Q: What does BEEF-vdW give for InTi$_3$ (Fm$\bar{3}$m)?
A: The mean density of states in a window of roughly ±0.4 eV centred on E$_F$ is 1.299 states/eV per atom, the spin polarization around the Fermi energy is -12.34 % and the maximum spin magnetic moment on a single atom is 1.075 μ_B.

Task: estimate the rVV10 result for a Fe-for-Mn substitution (Fe$_{Mn}$) in Ge$_2$MnTe$_4$ (R$\bar{3}$m) (1-in-4 replacement) (remark: doubtful).
Answer: mean density of states in a window of roughly ±0.4 eV centred on E$_F$ 0.478 states/eV per atom, spin polarization around the Fermi energy 15.07 %, total magnetization of the cell 7.985 μ_B and maximum spin magnetic moment on a single atom 3.355 μ_B